Simulation summary

| Formula | Space group | Method | Remark | Energy of mixing from Ag2ZnGeSe4 and Cu2ZnGeSe4 in the I-42m structure [meV/atom] |
|---|---|---|---|---|
| CuAg$_{3}$Zn$_{2}$Ge$_{2}$Se$_{8}$ | C2, no. 5 | optPBE-vdW | doubtful: it includes the strain energy of another functional's geometry | 6.749 |